Simulation summary

compound & space group & case & method & remark & substitutional energy [eV] \\
\hline
MoGa5 & C2/c & Zn substituting for Ga (10-fold site), 1 in 30 & HSE06 & doubtful: it includes the strain energy of another functional's geometry & -0.16 \\
Ca$_{4}$O$_{3}$F$_{2}$ & C2/m, #12 & N dopant on an O site (N$_\text{O}$) (6-fold site), 1 in 9 & r2SCAN & - & 5.57 \\
VNb2TaC4 & R-3m & Ge substituting for C (next to 3 Nb and 3 Ta), 1 in 16 & PBEsol & - & 3.95 \\
Ba$_{4}$GeP & Fddd, #70 & Ga dopant on a Ge site (Ga$_\text{Ge}$), 1 in 4 & mBEEF & doubtful: it includes the strain energy of another functional's geometry & 0.95 \\
Pt5Se6Te4 & P-1 & As substituting for Se (site 2 of 3), 1 in 12 & PET-OMat-S (machine-learned potential) & doubtful: it includes the strain energy of another functional's geometry & 0.25 \\
4Hb-tantalum disulfide & - & Al dopant on a Ta site (Al$_\text{Ta}$) (site 1 of 2), 1 in 12 & r²SCAN+SOC & doubtful: it includes the strain energy of another functional's geometry & 0.72 \\
Fe$_{2}$Co$_{3}$Pt$_{2}$Ni & C2, #5 & Li dopant on a Ni site (Li$_\text{Ni}$), 1 in 4 & MACE-MPA-0 (machine-learned potential) & - & 0.03 \\
Sc$_{2}$PBi & P6$_{3}$/mmc, #194 & As dopant on a Bi site (As$_\text{Bi}$), 1 in 8 & vdW-DF2 & doubtful: it includes the strain energy of another functional's geometry & -1.33 \\
WP$_{2}$ (tungsten diphosphide) & Cmc2$_{1}$, #36 & Pb dopant on a W site (Pb$_\text{W}$), 1 in 12 & LDA & doubtful: it includes the strain energy of another functional's geometry & 5.63 \\
SnSi2N4 & Pm & Sb substituting for Si (site 3 of 4), 1 in 8 & LDA & doubtful: it includes the strain energy of another functional's geometry & 6.83 \\
Ba$_{2}$Au & I4/mmm, #139 & Ca dopant on a Ba site (Ca$_\text{Ba}$), 1 in 18 & MACE-MPA-0 (machine-learned potential) & - & 0.05 \\
Ti$_{3}$Rh$_{2}$In$_{3}$ & P$\bar{6}$2m, #189 & Ta dopant on a Ti site (Ta$_\text{Ti}$), 1 in 9 & MACE-MPA-0 (machine-learned potential) & - & 0.80 \\
SrCaAuN & P2$_{1}$/m, #11 & Mg dopant on a Ca site (Mg$_\text{Ca}$), 1 in 8 & PBEsol & - & 0.49 \\
Nb$_{2}$MoZn & P4/mmm, #123 & Hf dopant on a Nb site (Hf$_\text{Nb}$), 1 in 16 & r2SCAN & - & -0.31 \\
Ba$_{4}$SrIn$_{6}$ & P$\bar{6}$m2, #187 & Al dopant on an In site (Al$_\text{In}$) (10-fold site), 1 in 18 & r²SCAN+SOC & doubtful: it includes the strain energy of another functional's geometry & 0.59 \\
Pt2CuAl & I4/mmm & Sn substituting for Al, 1 in 8 & HSE06 & doubtful & 1.53 \\
L12 PdCu3 & Pm-3m & Au substituting for Pd, 1 in 8 & r2SCAN & - & 0.10 \\
PbSnSSe & P2/m, #10 & Ga dopant on a Pb site (Ga$_\text{Pb}$) (next to 4 S and 2 Se), 1 in 8 & PBEsol & doubtful & 0.66 \\
Y$_{2}$HfIr$_{3}$ & P4/mmm, #123 & Pt dopant on an Ir site (Pt$_\text{Ir}$) (12-fold site), 1 in 27 & r²SCAN+rVV10 & - & -0.68 \\
Rb3KZn2Ge2 & No. 6 & Ba_Rb center (site 3 of 3), substitution level 1/12 & MACE-MPA-0 (machine-learned potential) & - & -0.49 \\
Ge$_{4}$SSe$_{3}$ & P2$_{1}$, #4 & I dopant on a Se site (I$_\text{Se}$) (site 1 of 3), 1 in 12 & LDA & doubtful: it includes the strain energy of another functional's geometry & 0.38 \\
Mg3ZnO4 & Cm & Li substituting for Mg (site 1 of 3), 1 in 12 & MS0 & doubtful: it includes the strain energy of another functional's geometry & 3.68 \\
Mo$_{3}$VSeTe$_{7}$ & P3m1, #156 & Sb dopant on a Te site (Sb$_\text{Te}$) (site 6 of 7), 1 in 21 & BEEF-vdW & - & 1.06 \\
Ru$_{3}$Rh & P6$_{3}$/mmc, #194 & Cu dopant on a Ru site (Cu$_\text{Ru}$), 1 in 18 & PET-OMat-S (machine-learned potential) & - & 0.64 \\